Compound, Symmetry, System, Theory, Density of states within about 0.4 eV of the Fermi level [states/eV per atom], Spin polarisation near the Fermi level [%], Net spin moment of the cell [μB], Largest spin moment on one atom [μB]
AlNbCo₆, P4/mmm, "neutral vacant Al site, 32-site supercell", r2SCAN, 0.746, -76.68, 25.15, 1.829